Task: estimate the r2SCAN meta-GGA result for tetragonal Sc<sub>16</sub>Ge<sub>11</sub>I (P-4).
Answer: total magnetic moment per atom 0.11 μB/atom

Q: What does HSE06 hybrid DFT give for Rb2LiGe3As (P213)?
A: The total magnetic moment per atom is 0.00 μB/atom.

Q: What does HSE06 hybrid DFT give for CuCd2GaS4 (P2)?
A: The calculated smallest valence-to-conduction band separation at the same k-point is 1.32 eV and the calculated E<sub>g</sub>^SOC is 1.32 eV.

Task: estimate the r2SCAN meta-GGA result for mikasaite (Fe<sub>2</sub>(SO<sub>4</sub>)<sub>3</sub>).
Answer: heat of formation -1.50 eV atom⁻¹
When it is measured, the formation enthalpy is -2583 kJ/mol (298.15 K).

Task: estimate the HSE06, as a correction to r2SCAN+rVV10 result for the (001) surface of CsKWS4 (Pnma) (against: water).
Answer: ionization energy (HSE06) 5.68 eV and depth of the HSE06 conduction band minimum below the vacuum level 2.98 eV

Task: estimate the r2SCAN meta-GGA result for the (001) surface of ZrIrPt2 (P4/mmm).
Answer: surface energy 2.55 J/m²

Q: What does r2SCAN meta-GGA give for rhombohedral lutetium titanium nitride LuTiN<sub>2</sub> (R-3m)?
A: The total magnetic moment per atom is 0.00 μB/atom.

Task: estimate the r2SCAN+U result for an O self-interstitial in tetragonal Ba<sub>3</sub>CaLa<sub>2</sub>Fe<sub>6</sub>O<sub>16</sub> (P4mm).
Answer: binding energy of a single interstitial O atom 0.02 eV, lattice volume expansion due to a single oxygen interstitial 1.5 Å³, total magnetic moment of the cell with one extra O atom relative to the pristine cell 0.06 μ_B and absolute value of the volume change upon addition of a single oxygen atom 1.5 Å³

Q: What does a learned potential, on slabs that it relaxed and DFT didn't give for orthorhombic Sc<sub>3</sub>Ge<sub>2</sub>Te (Pmmn)?
A: The mean surface energy γ of the equilibrium morphology (slabs relaxed by ML force field, not by DFT) is 0.58 J/m², the relative area of the predominant {hkl} family on the equilibrium crystal shape (ECS), from MLIP-optimized slabs without DFT reoptimization is 60 %, the Wulff shape flatness (MLIP-relaxed slabs, no DFT relaxation) is 3.23, the elongation of the Wulff construction from slabs optimized with a machine learning interatomic potential but not with DFT is 1.04 and the Wulff shape sphericity (MLIP-relaxed slabs, no DFT relaxation) is 0.71.

Q: What does r2SCAN meta-GGA give for orthorhombic gadolinium titanium oxide GdTiO<sub>3</sub>(100) (Pnma)?
A: The E<sub>vac</sub> − E<sub>VBM</sub> is 3.11 eV.

Q: What does r2SCAN+rVV10 give for monoclinic lanthanum iridium carbide La<sub>3</sub>IrC<sub>4</sub>(100) (C2/m)?
A: The electron work function is 2.83 eV.

Q: What does r2SCAN+rVV10 give for rhombohedral Ir<sub>7</sub>As<sub>5</sub>Te<sub>3</sub>Se<sub>8</sub>(0001) (R3) (remark: may be polar)?
A: The surface energy is 1.40 J/m².

Task: estimate the r2SCAN meta-GGA result for orthorhombic Be<sub>2</sub>SiS<sub>2</sub>Br<sub>4</sub>(710) (Ibam).
Answer: surface energy 0.03 J/m²

Q: What does the study of adsorption in HSE06 (starting from r2SCAN's structures) give for monoclinic AgCuZnSiS<sub>4</sub>(010) (Pc) (slab: large)?
A: The ΔE<sub>ads</sub>(CO) at the HSE06 level is -0.45 eV.

Task: estimate the r2SCAN meta-GGA result for ScFeOs2Al2 (P-3m1).
Answer: total magnetic moment per atom 0.00 μB/atom

Q: What does PET-MAD corrected by r2SCAN, by classical dynamics at 300 K give for trigonal Y-Pt-Ga compound Y<sub>2</sub>Pt<sub>5</sub>Ga<sub>4</sub> (P-3m1) (temperature: 1200)?
A: The linear expansion coefficient α at 300 K from MD with a DFT-corrected force field is 11.7 10⁻⁶/K.